DFT results

orthorhombic IrY₅Ge₂ in Pnma by r²SCAN → volume per atom 25.0 Å3/atom
TlHgRu2O8 in C2/m by r²SCAN → calculated band gap Eg 0.12 eV
monoclinic IrLa₆Se₃S₂ in C2/m by r2SCAN+rVV10 → Drude plasma energy ħΩ_p 2.31 eV, Fermi-surface rms average of vF 3.29 ×10⁵ m/s, ρλ 33.3 ×10⁻¹⁶ Ω m², minimum plasma frequency 1.95 eV, maximum Drude plasma frequency 2.80 eV, product of bulk resistivity and mean free path (ρ0λ) along the optimal axis 24.7 ×10⁻¹⁶ Ω m²
K3W2Cl9 in P63/m by r2SCAN+U+rVV10 → minimum W–Cl interatomic distance 2.40 Å, minimum K–Cl interatomic distance 3.14 Å
SrIn3Sn in Cmcm by r²SCAN (remark: elastically unstable) → C44 14.0 GPa, C55 -7.2 GPa, C66 1.5 GPa
rhombohedral RuTh₂Se in R3̄m by r2SCAN+rVV10 → reflectance at 450 nm 39 %, reflectance at 550 nm 45 %, reflectance at 633 nm 47 %, reflectance at 650 nm 47 %
Ni4GeSb in Cmcm by r²SCAN → real part ε1 of the complex permittivity for 633 nm light -8.5, optical dielectric constant (imaginary part, 633 nm) 17
tetragonal Sc₃MgS₄ in I4/mmm by r²SCAN → average Mg Bader charge 1.71 e, average Sc Bader charge 1.63 e, average S Bader charge -1.65 e
orthorhombic In₅Pd₂Ba in Immm by r²SCAN (remark: metallic, and in good metals electrons carry most of the heat) → ratio of bulk to shear moduli (K/G) 1.98, speed of longitudinal sound waves 3.62 km s⁻¹, shear-wave speed cs 1.99 km s⁻¹, mean sound velocity vm 2.22 km s⁻¹, Debye characteristic temperature 227 K, minimal lattice thermal conductivity (k_min) 0.50 W/(m·K)
Na2NpF6 in P321 by r2SCAN+U → hull distance 0.0 meV/atom, ρ_calc 5.86 g/cm^3
triclinic C₁₈H₁₅Cl₃N₂Zn in P1̄ by r2SCAN+rVV10 → formation energy from the elements -0.18 eV per atom
Mg2CuGa in P21/m by r²SCAN → magnitude of the Ga quadrupole coupling constant 22.4 MHz, highest-frequency Ga NQR line 12.7 MHz
orthorhombic USm₂Se₅ in Pnma by HSE (remark: 4f levels left out) → calculated smallest direct gap 1.44 eV
Sc4Pt7Ga6 in Im-3m by r²SCAN → D(EF) 0.28 per eV per atom
monoclinic AuPdRhLa₂ in P2₁/m by r²SCAN → real part ε1 of the complex permittivity for 633 nm light 2.9, optical dielectric constant (imaginary part, 633 nm) 17
rhombohedral U₃PaRb₃Se₈ in R3̄m by r2SCAN+rVV10 → minimum Pa–Se interatomic distance 2.89 Å, minimum U–Se interatomic distance 2.95 Å, minimum Rb–Se interatomic distance 3.43 Å